Calculated properties

Compound	System	Method	Remark	Result
the aqueous equilibrium [In(C5H7O2)(H2O)4]²⁺ ⇌ [In(C5H7O2)(OH)(H2O)3]⁺ + H⁺	ligand, in any protonation state: acetylacetonate	ωB97M-V/C-PCM//B3LYP-D4 with no outer waters and a literature proton hydration energy	the same calculation in ωB97M-V/SMD missed its lab check; a structure keeps a stray imaginary mode	pKa at 25 °C -5.1
ionization of [Fe(C<sub>5</sub>H<sub>7</sub>O<sub>2</sub>)(H<sub>2</sub>O)<sub>4</sub>]²⁺ in water to H⁺ and the conjugate base [Fe(C<sub>5</sub>H<sub>7</sub>O<sub>2</sub>)(OH)(H<sub>2</sub>O)<sub>3</sub>]⁺	ligand, in any protonation state: acetylacetonate	ωB97M-V/SMD//B3LYP-D4 with no outer waters and a literature proton hydration energy	this method missed its lab check; the method's mean absolute error on like measurements is 4.1 log units	pKa at 25 °C -2.3; standard Gibbs energy of reaction at 25 °C -13.3 kJ/mol
aqueous equilibrium [Ce(NH3)(H2O)8]³⁺ ⇌ [Ce(NH3)(OH)(H2O)6]²⁺ + H2O + H⁺	-	ωB97M-V/SMD//B3LYP-D4 with 12 explicit outer waters	this method missed its lab check; the method's mean absolute error on like measurements is 1.6 log units	pKa at 25 °C 10.8; standard Gibbs energy of reaction at 25 °C 61.4 kJ/mol
conversion of aqueous [Cu(OH)(H2O)5]²⁺ to [CuO(H2O)4]⁺ and H⁺ accompanied by loss of one H2O	-	PBE0-D3(BJ)/SMD//B3LYP-D4 with no outer waters and a literature proton hydration energy	the same calculation in ωB97M-V/SMD missed its lab check; the method's mean absolute error on like measurements is 4.1 log units; a ligand is largely a radical, so the oxidation state is only formal	pKa at 25 °C -2.1
[MoO<sub>2</sub>(C<sub>3</sub>H<sub>3</sub>O<sub>4</sub>)(OH)(H<sub>2</sub>O)] = [MoO<sub>2</sub>(C<sub>3</sub>H<sub>2</sub>O<sub>4</sub>)(OH)(H<sub>2</sub>O)]⁻ + H⁺ in aqueous solution	ligand, in any protonation state: malonate	r²SCAN-D4/SMD//B3LYP-D4 with no outer waters and a literature proton hydration energy	the same calculation in ωB97M-V/SMD missed its lab check; the method's mean absolute error on like measurements is 4.0 log units	pKa at 25 °C -2.5
[WO(C<sub>6</sub>H<sub>4</sub>O<sub>2</sub>)(OH)<sub>2</sub>(H<sub>2</sub>O)] = [WO<sub>2</sub>(C<sub>6</sub>H<sub>4</sub>O<sub>2</sub>)(OH)(H<sub>2</sub>O)]⁻ + H⁺ in aqueous solution	ligand, in any protonation state: catecholate	PBE0-D3(BJ)/SMD//B3LYP-D4 with 12 explicit outer waters	the same calculation in ωB97M-V/SMD missed its lab check; the method's mean absolute error on like measurements is 2.2 log units	pKa at 25 °C 1.0
C<sub>6</sub>H<sub>10</sub>NO<sub>6</sub>⁺ = C<sub>6</sub>H<sub>9</sub>NO<sub>6</sub> + H⁺ in aqueous solution	ligand, in any protonation state: nitrilotriacetate	r²SCAN-D4/SMD//B3LYP-D4 with no outer waters and a literature proton hydration energy	the same calculation in ωB97M-V/SMD missed its lab check; the method's mean absolute error on like measurements is 3.4 log units	pKa at 25 °C 0.6
[MoO<sub>2</sub>(C<sub>2</sub>H<sub>4</sub>NO<sub>2</sub>)(OH)(H<sub>2</sub>O)] = [MoO<sub>3</sub>(C<sub>2</sub>H<sub>4</sub>NO<sub>2</sub>)(H<sub>2</sub>O)]⁻ + H⁺ in aqueous solution	ligand, in any protonation state: glycinate	DLPNO-CCSD(T)/CBS//B3LYP-D4 plus ωB97M-V/SMD solvation with no outer waters and a literature proton hydration energy	the same calculation in ωB97M-V/SMD missed its lab check; the method's mean absolute error on like measurements is 4.4 log units	pKa at 25 °C 4.1
dissociation of [Rh(OH)<sub>2</sub>(H<sub>2</sub>O)<sub>4</sub>]⁺ into [Rh(OH)<sub>3</sub>(H<sub>2</sub>O)<sub>3</sub>] and H⁺ in aqueous solution	-	r²SCAN-D4/SMD//B3LYP-D4 with no outer waters and a literature proton hydration energy	the same calculation in ωB97M-V/SMD missed its lab check; the method's mean absolute error on like measurements is 4.0 log units	pKa at 25 °C 5.5
[Zr(O<sub>2</sub>)(OH)<sub>2</sub>(H<sub>2</sub>O)<sub>2</sub>] = [Zr(O<sub>2</sub>)(OH)<sub>3</sub>(H<sub>2</sub>O)]⁻ + H⁺ in aqueous solution	ligand, in any protonation state: peroxide	ωB97M-V/SMD//B3LYP-D4 with no outer waters and a literature proton hydration energy	this method missed its lab check; the method's mean absolute error on like measurements is 4.1 log units	pKa at 25 °C 5.8; standard Gibbs energy of reaction at 25 °C 33.4 kJ/mol
aqueous-phase deprotonation [Cr(NH<sub>3</sub>)<sub>4</sub>(H<sub>2</sub>O)<sub>2</sub>]³⁺ → [Cr(NH<sub>3</sub>)<sub>4</sub>(OH)(H<sub>2</sub>O)]²⁺ + H⁺	-	ωB97M-V/C-PCM//B3LYP-D4 with no outer waters and a literature proton hydration energy	the same calculation in ωB97M-V/SMD missed its lab check	pKa at 25 °C -5.4
the aqueous equilibrium [Cu(CH2N5)(H2O)] ⇌ [Cu(CH2N5)(OH)]⁻ + H⁺	ligand, in any protonation state: 5-aminotetrazolate	DLPNO-CCSD(T)/CBS//B3LYP-D4 plus ωB97M-V/SMD solvation with no outer waters and a literature proton hydration energy	the same calculation in ωB97M-V/SMD missed its lab check; the method's mean absolute error on like measurements is 4.4 log units	pKa at 25 °C 8.0
solution-phase equilibrium [WO<sub>2</sub>(C<sub>2</sub>H<sub>3</sub>O<sub>2</sub>)(OH)<sub>2</sub>(H<sub>2</sub>O)]⁻ ⇄ [WO<sub>2</sub>(C<sub>2</sub>H<sub>3</sub>O<sub>2</sub>)(OH)<sub>3</sub>]²⁻ + H⁺ (solvent: water)	ligand, in any protonation state: acetate	PBE0-D3(BJ)/SMD//B3LYP-D4 with 12 explicit outer waters	the same calculation in ωB97M-V/SMD missed its lab check; the method's mean absolute error on like measurements is 2.2 log units	pKa at 25 °C 7.4
the aqueous equilibrium [In(H3SiO4)(H2O)5]²⁺ ⇌ [In(H3SiO4)(OH)(H2O)4]⁺ + H⁺	ligand, in any protonation state: silicate	ωB97M-V/SMD//B3LYP-D4 with 12 explicit outer waters	this method missed its lab check; the method's mean absolute error on like measurements is 1.6 log units	pKa at 25 °C 1.8; standard Gibbs energy of reaction at 25 °C 10.1 kJ/mol
[Cu(C<sub>3</sub>H<sub>2</sub>O<sub>4</sub>)(H<sub>2</sub>O)<sub>3</sub>] = [Cu(C<sub>3</sub>H<sub>2</sub>O<sub>4</sub>)(OH)(H<sub>2</sub>O)<sub>2</sub>]⁻ + H⁺ in aqueous solution	ligand, in any protonation state: malonate	LC-ωPBE-D3(BJ)/SMD//B3LYP-D4 with no outer waters and a literature proton hydration energy	the same calculation in ωB97M-V/SMD missed its lab check; the method's mean absolute error on like measurements is 4.1 log units	pKa at 25 °C 9.8
[SnF<sub>3</sub>(OH)(H<sub>2</sub>O)<sub>2</sub>] = [SnF<sub>3</sub>(OH)<sub>2</sub>(H<sub>2</sub>O)]⁻ + H⁺ in aqueous solution	-	r²SCAN-D4/SMD//B3LYP-D4 with 12 explicit outer waters	the same calculation in ωB97M-V/SMD missed its lab check; the method's mean absolute error on like measurements is 2.6 log units	pKa at 25 °C 3.0
ionization of [CeF(H2O)7]²⁺ in water to H⁺ and the conjugate base [CeF(OH)(H2O)6]⁺	-	ωB97M-V/SMD//B3LYP-D4 with 12 explicit outer waters	this method missed its lab check; the method's mean absolute error on like measurements is 1.6 log units; a structure keeps a stray imaginary mode	pKa at 25 °C 8.3; standard Gibbs energy of reaction at 25 °C 47.3 kJ/mol
dissociation of [Ni(CH<sub>2</sub>N<sub>5</sub>)(H<sub>2</sub>O)<sub>5</sub>]⁺ into [Ni(CH<sub>2</sub>N<sub>5</sub>)(OH)(H<sub>2</sub>O)<sub>4</sub>] and H⁺ in aqueous solution	ligand, in any protonation state: 5-aminotetrazolate	ωB97M-V/SMD//B3LYP-D4 with no outer waters and a literature proton hydration energy	this method missed its lab check; the method's mean absolute error on like measurements is 4.1 log units	pKa at 25 °C 10.7; standard Gibbs energy of reaction at 25 °C 60.8 kJ/mol
ionization of [Ga(CH<sub>3</sub>N<sub>5</sub>)(OH)(H<sub>2</sub>O)<sub>4</sub>]²⁺ in water to H⁺ and the conjugate base [Ga(CH<sub>3</sub>N<sub>5</sub>)(OH)<sub>2</sub>(H<sub>2</sub>O)<sub>3</sub>]⁺	ligand, in any protonation state: 5-aminotetrazolate	ωB97M-V/SMD//B3LYP-D4 with no outer waters and a literature proton hydration energy	this method missed its lab check; the method's mean absolute error on like measurements is 4.1 log units	pKa at 25 °C 1.0; standard Gibbs energy of reaction at 25 °C 5.5 kJ/mol
[Ni(C<sub>2</sub>H<sub>6</sub>O<sub>7</sub>P<sub>2</sub>)(H<sub>2</sub>O)<sub>4</sub>] = [Ni(C<sub>2</sub>H<sub>5</sub>O<sub>7</sub>P<sub>2</sub>)(H<sub>2</sub>O)<sub>4</sub>]⁻ + H⁺ in aqueous solution	ligand, in any protonation state: 1-hydroxyethane-1,1-diphosphonate	PBE0-D3(BJ)/SMD//B3LYP-D4 with no outer waters and a literature proton hydration energy	the same calculation in ωB97M-V/SMD missed its lab check; the method's mean absolute error on like measurements is 4.1 log units	pKa at 25 °C 7.6
the aqueous equilibrium [WO(C6H6O7)(OH)2] ⇌ [WO2(C6H6O7)(OH)]⁻ + H⁺	ligand, in any protonation state: citrate	ωB97M-V/SMD//B3LYP-D4 with no outer waters and a literature proton hydration energy	this method missed its lab check; the method's mean absolute error on like measurements is 4.1 log units	pKa at 25 °C -1.3; standard Gibbs energy of reaction at 25 °C -7.5 kJ/mol
ionization of [Ga(H<sub>3</sub>SiO<sub>4</sub>)(H<sub>2</sub>O)<sub>5</sub>]²⁺ in water to H⁺ and the conjugate base [Ga(H<sub>3</sub>SiO<sub>4</sub>)(OH)(H<sub>2</sub>O)<sub>4</sub>]⁺	ligand, in any protonation state: silicate	r²SCAN-D4/SMD//B3LYP-D4 with no outer waters and a literature proton hydration energy	the same calculation in ωB97M-V/SMD missed its lab check; the method's mean absolute error on like measurements is 4.0 log units	pKa at 25 °C -1.0
the aqueous equilibrium [Al(C6H4O2)(H2O)4]⁺ ⇌ [Al(C6H4O2)(OH)(H2O)3] + H⁺	ligand, in any protonation state: catecholate	LC-ωPBE-D3(BJ)/SMD//B3LYP-D4 with no outer waters and a literature proton hydration energy	the same calculation in ωB97M-V/SMD missed its lab check; the method's mean absolute error on like measurements is 4.1 log units	pKa at 25 °C 4.1
dissociation of [Co(H<sub>3</sub>SiO<sub>4</sub>)(H<sub>2</sub>O)<sub>5</sub>]⁺ into [Co(H<sub>3</sub>SiO<sub>4</sub>)(OH)(H<sub>2</sub>O)<sub>4</sub>] and H⁺ in aqueous solution	ligand, in any protonation state: silicate	r²SCAN-D4/SMD//B3LYP-D4 with 12 explicit outer waters	the same calculation in ωB97M-V/SMD missed its lab check; the method's mean absolute error on like measurements is 2.6 log units	pKa at 25 °C 6.4